Calculated properties

diamond cubic Si (Fd-3m), Ni on Si's site, charge -2, spin 1, about C3v symmetry, nucleus: Ni with 4 Si at 2.25 to 2.26 Å, part of the defect and with the most spin
functional: DD-PBE0 on HSE06 geometries
Voronoi spin population of the atom: 0.807 electrons